First-principles data

ZrTi$_{3}$N$_{4}$ (Cmmm), +0.8% isotropic strain within the (001) plane / DFT-PBE / theoretical E$_{gap}$: 0.00 eV
trigonal Te (P3121), +2% biaxial strain in the (0001) plane / hybrid DFT (HSE06) / theoretical E$_{gap}$: 0.79 eV; vs observed: unstrained Te (P3121): band gap 0.32 eV (300 K, direct)
B$_{2}$NP (Pmm2) / DFT (r2SCAN) / theoretical E$_{gap}$: 1.54 eV
BaAg$_{2}$O$_{2}$ (I4$_{1}$/amd), with the lattice vectors of SrAg$_{2}$O$_{2}$ / r2SCAN+rVV10 / theoretical E$_{gap}$: 2.25 eV
WSSe, atomically thin sheet / MS2 / theoretical E$_{gap}$: 1.82 eV
SnSi$_{5}$Ge$_{6}$ (Pm), under uniaxial strain of -1.6% in the [100] direction / GFN1-xTB (tight binding) / theoretical E$_{gap}$: 0.31 eV
SnSiGe2 (I-42d), +1.5% biaxial strain in the (001) plane / HSE06@PBE / theoretical E$_{gap}$: 0.73 eV
WNbTe4, 2D sheet, biaxial in-plane strain ε = -1.5% / BLYP / theoretical E$_{gap}$: 0.00 eV
Pb2ZrTiO6 (Amm2), at 10 GPa / DFT-PBEsol / theoretical E$_{gap}$: 2.19 eV
cubic antiperovskite Sr$_{3}$PbO / PBE+D3(BJ) / theoretical E$_{gap}$: 0.00 eV
Y$_{3}$ScIn$_{2}$N$_{6}$ (Pmmm), +1% isotropic strain within the (001) plane / hybrid DFT (HSE06) / theoretical E$_{gap}$: 1.31 eV
YSc2InN4 (I4/mmm) / hybrid DFT (HSE06) / theoretical E$_{gap}$: 1.59 eV
GeSiC2 (P-6m2), +0.75% biaxial strain in the (0001) plane / r2SCAN+rVV10 / theoretical E$_{gap}$: 1.65 eV
rutile (TiO$_{2}$) / DFT-PBEsol / theoretical E$_{gap}$: 1.81 eV; vs observed: band gap 3.02 eV (rutile, indirect)
In3GaS6 (R3) / DFT (LDA) (remark: doubtful: the gap is so narrow that the bands may be crossed or inverted) / theoretical E$_{gap}$: 0.10 eV
cubic CaCoO$_{3}$ / revPBE / theoretical E$_{gap}$: 0.00 eV
PbSi$_{2}$N$_{4}$ (Cc) / GFN1-xTB (tight binding) / theoretical E$_{gap}$: 1.46 eV
SrPbTi2O6 (Imm2), -1.5% uniaxial strain along [001] / DFT (r2SCAN) / theoretical E$_{gap}$: 2.52 eV; vs observed: Pb0.5Sr0.5TiO3 (alloy): optical gap 3.55 eV (film)
ZrS$_{2}$, atomically thin sheet / optB88-vdW / theoretical E$_{gap}$: 1.19 eV
ZrPtSi (Pnma), under biaxial strain of +3% in the (001) plane, other dimensions fixed / PBE0+D3(BJ)-ATM / theoretical E$_{gap}$: 0.00 eV
zinc-blende SiGe (F-43m), -1.6% biaxial strain in the (110) plane / PBE0@PBE / theoretical E$_{gap}$: 1.44 eV; vs observed: Si0.5Ge0.5 (alloy, amorphous): optical gap 1.43 eV (film, hydrogenated a-Si,Ge:H, about 50 at.% Ge, magnetron sputtered, Tauc plot)
cubic BaTiO$_{3}$ / DFT-PBE / theoretical E$_{gap}$: 1.73 eV; vs observed: band gap 3.41 eV (thermal gap from high-temperature equilibrium conductivity (above 600 C), conductivity minimum vs PO2)
Bi$_{2}$Sb$_{4}$Te$_{9}$ (P$\bar{3}$m1) / hybrid DFT (HSE06) / theoretical E$_{gap}$: 0.47 eV
GaSb (P4/mmm), with the lattice vectors of AlSb / DFT-PBE / theoretical E$_{gap}$: 0.00 eV; vs observed: unstrained GaSb (F-43m): band gap 0.68 eV (300 K)
PdCd$_{3}$ (Pm$\bar{3}$m), under uniaxial strain of -3% in the [001] direction / DFT-PBEsol / theoretical E$_{gap}$: 0.00 eV
Ti2NbCN2 (Immm) / r2SCAN+rVV10 / theoretical E$_{gap}$: 0.00 eV
BiSbSe$_{3}$ (Cm) / HSE06@PBE (remark: doubtful: the step to a band edge, which was taken from another method's bands, may not hold here) / theoretical E$_{gap}$: 0.52 eV
RhCo3 (Cmmm), -0.8% biaxial strain in the (010) plane / revPBE / theoretical E$_{gap}$: 0.00 eV
Li$_{2}$SrNb$_{2}$O$_{7}$ (Cmcm), +1.5% isotropic strain within the (001) plane / optB88-vdW / theoretical E$_{gap}$: 1.80 eV
Mo$_{3}$IrCuAl$_{3}$ (P3m1), +2% isotropic strain within the (0001) plane / DFT-PBE / theoretical E$_{gap}$: 0.00 eV
CdSn$_{2}$O$_{5}$ (Cmcm), -3% isotropic strain within the (001) plane / PBE0 / theoretical E$_{gap}$: 2.82 eV
InB$_{2}$N$_{3}$, atomically thin sheet, uniaxial strain ε$_{yy}$ = +1.5%, y in-plane and ⊥ shortest lattice vector / hybrid DFT (HSE06) / theoretical E$_{gap}$: 4.34 eV